First-principles data

compound & space group & case & functional & remark & result \\
\hline
amorphous multicomponent oxide with In, Ga and Zn cations in a mole ratio of 3:2:1 & - & In atom (neighbours O at 2.07, 2.11, 2.21, 2.21 and 2.29 Å; nearest metal Zn at 3.32 Å; 5.21 Å from the defect) at an O vacancy holding one H (charge 0; as H on metal; the missing O was bonded to 2 In, 1 Ga and 1 Zn; nearest metals Zn at 1.9 Å, Ga at 2.0 Å, In at 2.5 Å, In at 3.0 Å and In at 3.6 Å) & LAK on r2SCAN geometries & not checked against measurements; a learned potential made the glass; it may ionize in a larger cell; the isotropic part lacks core polarization; this form is never the stable one in HSE06 & a_iso(¹¹⁵In) 488 MHz; smallest-magnitude eigenvalue of the In-115 hyperfine matrix 481 MHz; ¹¹⁵In hyperfine coupling tensor principal component (intermediate in magnitude) 481 MHz; principal value of A(¹¹⁵In) with the largest magnitude 501 MHz \\
SiTi & Pnma & chemical (antisite) disorder, LRO parameter η = 0.75 (η = 1 perfectly ordered, η = 0 random), spins initialized parallel & LDA on PBEsol geometries & the lattice partly rebuilt itself on relaxing; a cell changed shape, which a film might not allow; relaxed without spin & site-averaged absolute magnetic moment 0.00 Bohr magnetons; largest local magnetic moment magnitude 0.00 Bohr magnetons \\
hafnon (HfO4Si) & - & P-Ti pair (P_Si–Ti_Hf), charge -2, spin 1/2, about C1 symmetry, nucleus: Ti with 7 O at 2.05 to 2.55 Å, part of the defect and with the most spin & DFT-HSE06 & transition-metal guests' couplings missed their lab check; the orbital term is left out, and may be large & dipolar hyperfine constant T for ⁴⁷Ti (A∥ = a_iso + 2T) 18.4 MHz \\
Ir(c-CH2CHCHCHCHCH)* → Ir* + c-CH2CHCHCHCHCH* on Ir(100) & - & - & RPBE//rev-vdW-DF2 & this method puts whole depositions too far uphill & energy of reaction with all species adsorbed separately 0.01 eV \\
(Sc, P)-codoped t-HfO2 (P42/nmc) with dopants on 9.38% and 9.38% of cation sites, respectively & - & σ = 0, single SQS configuration, Hf26Sc3P3O64 & r2SCAN+rVV10 & this method missed its lab check; the tetragonal cell is distorted, and is tetragonal only on average & energy above the polar orthorhombic phase (Pca2_1) -128.3 meV per formula unit \\
HfZrO4 & Pc & Si on Hf's site next to W on Hf's site, polar orthorhombic phase, Hf and Zr in alternate (001) planes, charge 0, spin 1, about C1 symmetry, nucleus: Zr with 7 O at 2.11 to 2.30 Å, 3.36 Å from the atom with the most spin & r2SCAN on HSE06 geometries & hardly checked against measurements for such a metal; the isotropic part is numerically unsure by about 3 MHz; the isotropic part lacks core polarization; in a test radical the isotropic part was over 25% off the all-electron value & ⁹¹Zr Fermi contact term A_iso -4.30 MHz \\
Nb & Im-3m & Hf diffusing by the vacancy mechanism, substitutional on the Nb site, paired with V_Nb & PBEsol on r2SCAN geometries & not checked against measurements & activation energy for migration in three dimensions 0.65 eV; highest saddle-point energy for solute jumps, relative to the most stable solute–vacancy pair 0.40 eV; solute–vacancy binding energy (positive = attractive) 0.36 eV \\
amorphous multicomponent oxide with In, Ga and Zn cations in a mole ratio of 1:3:2 & - & Ga atom (bonded to 5 O; 3.63 Å from the defect) at an O vacancy with one H 2.1 Å away (charge -1; as H on metal; the missing O was bonded to 1 In, 1 Ga and 1 Zn; the metals nearest to the vacant site are Zn at 1.5 Å, Ga at 1.6 Å, In at 2.4 Å, Ga at 3.1 Å and Zn at 3.3 Å) & LAK on r2SCAN geometries & such values missed their lab check; a learned potential made the glass; the structure isn't a minimum in HSE06; metals trap two of the electrons, and in HSE06 such forms are almost never as stable as charge +1 & ⁷¹Ga quadrupole coupling constant (C_Q) -23.4 MHz \\
ordered GeSe0.25S0.75 & P-1 & Sr replacing Ge (Sr_Ge), chemically ordered alloy, 2i position bonded to 3 sulfur atoms at 2.44 Å on average, referenced to the pure elemental phases & rev-vdW-DF2 with HSE06 band edges & not checked against measurements & defect formation energy E^f for a mid-gap Fermi level -3.36 eV; most stable charge state with the Fermi level at midgap 0.00 e \\
Al2Au & Fm-3m & Nb diffusing by the vacancy mechanism, substitutional on the Al site, paired with V_Al & PBEsol on r2SCAN geometries & not checked against measurements; activation energies built on it missed their lab check & activation energy for migration in three dimensions 1.46 eV; highest saddle-point energy for solute jumps, relative to the most stable solute–vacancy pair 1.46 eV \\
HfO2 (amorphous, bare surface) & - & surface Hf atom (bonded to 5 O, and to O of the adsorbate; 1.9 Å below the adsorbate-free surface's top heavy atom) beside reacted MeOH (split into CH3O (on Hf) and H (on O)), surface concentration Γ = 0.84 nm⁻² & PBEsol ΔSCF on r2SCAN+rVV10 geometries & its lab check passed, but had no case like this; one small patch, and a learned potential made the glass; other products may be lower; less sure for a transition metal in a compound & Hf 4f7/2 binding energy shift relative to the substrate peak -0.40 eV \\
surface reaction CoH(PF3)2_ads → Co(PF3)2_ads + H_ads on CoSi2(110), Co/Si termination & - & - & rev-vdW-DF2 & this method missed its lab check & activation energy from the adsorbed reactant 0.35 eV \\
gaseous TiH(CH3)2Cp & - & - & ωB97X-D3(BJ) & - & dipole moment 1.58 D \\
O dangling bond (one Si back-bond) near the a-SiO2/1L-MoS2 interface & - & 2.4 Å into the amorphous SiO2 from interface 2, total charge 0, reaction: O-H → bare O + H on a nearby anion & r2SCAN+rVV10 + transition-state theory with a kT/h prefactor & one path at one site in one model; not checked against measurements & log10 of the ZPE-corrected forward rate constant in s⁻¹ at 125 °C -16.6; log10 of the ZPE-corrected forward rate constant in s⁻¹ at 400 °C -4.3; log10 k_−1 (k_−1 in s⁻¹, reverse step, ZPE-corrected) at 125 °C 10.7; log10 k_−1 (k_−1 in s⁻¹, reverse step, ZPE-corrected) at 400 °C 11.8 \\
gaseous Te(SMe)2 & - & name: bis(methanethiolato)tellurium & binary-encounter-Bethe (BEB) theory on Hartree-Fock orbitals with an ωB97M-V threshold & this method missed its lab check & maximum total electron-impact ionization cross section 18.3 Å² \\
aqueous Al(OH)2(H2O)-PH2 + HBr reaction (Al–P cleavage, AlP cluster model) & - & with 3 extra waters treated explicitly, 1 mol L⁻¹ preassembled etchant, metal first coordinates the incoming group & ωB97M-V/SMD//B3LYP-D4 & this method missed its lab check; the change with temperature is unreliable; the metal has fewer neighbors than in many solids, so may react far more easily than its film; the metal may hold too few waters; ωB97M-V's barriers on metals are below measured ones & ΔG‡ at 80 °C (maximum rise in G from the reactants or any prior minimum) 42.2 kJ mol⁻¹; base-10 logarithm of the per-bond Eyring rate in s⁻¹ at 80 °C and a pre-associated etchant concentration of 1 mol L⁻¹ 6.6 \\
the reaction Co(CO)3(NO)* → Co(CO)3* + NO* on Co/Si-terminated CoSi(100) precovered with 2.6 N(CH3)2 per nm² & - & 1.17 nm² cell & harmonic transition-state theory on r2SCAN+rVV10//rev-vdW-DF2 & the same calculation in rev-vdW-DF2 missed its lab check on clean surfaces' barriers; a pose with a barely broken bond is lower; an adsorbed state may be short-lived; it may split as it lands; the layer rearranges into a higher form than its reference, and a lower one may exist; no saddle, as the path falls straight to the products; the slab's lower magnetic state isn't used; may be too fast, as any rise to the separated fragments isn't counted & log₁₀ of the forward rate constant kf (s⁻¹) at 200 °C 13.0; log₁₀ of the forward rate constant kf (s⁻¹) at 300 °C 13.1; log₁₀ of the forward rate constant kf (s⁻¹) at 400 °C 13.1 \\
B3 AlSb & - & O replacing Sb (O_Sb), defect charge +1, O in a relaxed off-site position, scattering by free carriers excluded & PBEsol (partly with r2SCAN force constants) + T-matrix and Boltzmann transport & the same calculation in r2SCAN missed its lab check on dopants that give free carriers; the defect's scattering is probably a little low; rough, as it's largely extrapolated to long waves & lattice thermal conductivity (LTC) with 1 × 10^21 defects/cm^3 at T = 300 K 3.54 W/m·K \\
4H-CSi & - & Mg-P pair (Mg_Si–P_C), 4H polytype, charge state +2, C_3v symmetry & PBEsol at r2SCAN's lattice & the ground state's spin is unsure & interatomic distance d_Mg–C from the defect Mg, averaged over 3 adjacent C atoms 2.077 Å \\
zinc-blende ZnS & F-43m & Re on Zn's site, with chemical potentials relative to the elements of 0 eV for Re and 0 eV for Zn & r2SCAN with HSE06 band edges & not checked against measurements & formation energy E_f of the defect with charge +2 for a Fermi level at the top of the valence band 1.69 eV; formation energy E_f of the defect with charge +1 for a Fermi level at the top of the valence band 2.48 eV; formation energy E_f of the defect with charge 0 for a Fermi level at the top of the valence band 4.80 eV; formation energy E_f of the defect with charge -1 for a Fermi level at the top of the valence band 8.04 eV; defect formation energy E^f for a mid-gap Fermi level 4.17 eV \\
Zn substituting for Al near the a-Al2O3/a-InGaZn4O7 interface & - & 0.1 Å into the amorphous Al2O3 from interface 2, at a site bonded to 4 O, Fermi level at the VBM of amorphous InGaZn4O7, against hcp Zn and fcc Al & DFT-r2SCAN & one site in one model; not checked against measurements & defect formation energy E_f for q = -1 6.36 eV \\
monoclinic O2Zr & - & Hf-O pair (Hf_Zr–O_i), charge +1, spin 1/2, about C1 symmetry, nucleus: O with 1 O at 1.37 Å, 2 Zr at 2.19 to 2.58 Å and 1 Hf at 2.81 Å, part of the defect and with the most spin & DD-PBE0 on HSE06 geometries & this charge is never the stable one; the sign means little, as η is near 1 & CQ(¹⁷O) 14.3 MHz \\
NbOI2-structured monolayer TiOI2 & - & uniform polarization reversal, lattice kept fixed, s = all-atom arc length along the path & r2SCAN+rVV10 & not checked against measurements & energy with respect to the initial configuration at s = 0.07 Å 6.5 meV per 8-atom cell; energy with respect to the initial configuration at s = 0.14 Å 40.1 meV per 8-atom cell; energy with respect to the initial configuration at s = 0.23 Å 96.6 meV per 8-atom cell; energy with respect to the initial configuration at s = 0.37 Å 16.2 meV per 8-atom cell; energy with respect to the initial configuration at s = 0.46 Å 4.1 meV per 8-atom cell \\
TS1 for Si–O cleavage by HF in the SiO2 cluster model Si(OH)2F-OSi(OH)3 in aqueous solution & - & 1 further explicit water, etchant at 1 mol/L, associative path; at this point: Si-F forms and H transfer & B3LYP-D4/C-PCM & - & silicon–oxygen separation along the bond to the leaving group 1.637 Å; magnitude of the imaginary wavenumber 194 cm⁻¹; internuclear distance of the nascent Si–F bond 2.121 Å; ∠(incoming group···central atom–leaving group) 85 ° \\